* antipolar o-ZrO₂ (Pbca) with Ce substituted at 12.5% of the cation sites, epitaxially strained to the (111) plane of the polar phase at +2% biaxial strain, in its own lowest-energy orientation, single Zr₂₈Ce₄O₆₄ SQS: r2SCAN+rVV10 average Bader charge of Ce 2.41 e, average Bader charge of Zr 2.69 e, average Bader charge of O -1.33 e
* antipolar orthorhombic (Pbca) Hf0.5Zr0.5O2 with Ce on 12.5% of the cation sites, clamped to the polar phase's (111) plane at 0% biaxial strain, in its own lowest orientation, one quasi-random Hf14Zr14Ce4O64 cell: r2SCAN+rVV10 average Bader charge of Ce 2.41 e, average Bader charge of Hf 2.73 e, average Bader charge of Zr 2.69 e, average Bader charge of O -1.34 e